First-principles data

monoclinic SnGeBi4Te8 (C2/m), 2D form, 2L; HSE06@PBE; theoretical smallest direct gap 0.877 eV
corundum-type In2O3 (0001) (R-3c), 4.8 Å slab; HSE06; conduction band minimum below the vacuum level 3.92 eV [observed: In2O3 (Ia-3): electron affinity = 4.5 eV]
orthorhombic ReMo3S8 (Pmm2), neutral Re antisite on the Mo site (Re(Mo)) (site 1 of 3), supercell size: 24 atoms; PBE+D3(BJ); mean radial displacement of the defect's first coordination shell (positive outward) -0.009 angstrom; max. displacement of host atoms 0.081 angstrom
hexagonal Y2O3 (P-3m1), neutral O-site vacancy (V(O)) (4-fold site), supercell size: 30 atoms; PBEsol; mean radial displacement of the defect's first coordination shell (positive outward) 0.007 angstrom; max. displacement of host atoms 0.058 angstrom
monoclinic Al2Ga2PBi2Sb (C2); LAK (remark: doubtful: it includes the strain energy of another functional's geometry); enthalpy of mixing ΔH_mix from the I-42m end members Ga4PBi2Sb and Al4PBi2Sb 2.877 meV atom⁻¹
CaBi2 (Cmcm), (001) surface, 4.5 Å film; r2SCAN+D3(BJ) (remark: doubtful: it includes the strain energy of another functional's geometry); surface energy 0.62 J/m²
triclinic ZrHf3O8 (P1); MACE-MPA-0+D3(BJ) (machine-learned potential); bulk elastic modulus 215 GPa
SnGe3 (R3m), (11-20) surface, 10.6 Å film, hydrogen-capped; PBE; theoretical band gap 0.40 eV
monoclinic Pb4Cs4BrCl11 (Pm); MS2; effective mass of electrons 0.86 m₀
GaAs; PBE0; theoretical band gap 1.64 eV [observed: band gap = 1.43 eV (bulk)]
monoclinic AlGa2In2P5 (Cm); PBEsol (remark: doubtful); effective mass of electrons 0.11 m₀
Al4P3N (P-43m), Se substituting for P, 1 in 12; mBJ (remark: doubtful); total magnetic moment per cell 0.322 Bohr magnetons; largest atomic spin magnetic moment 0.008 Bohr magnetons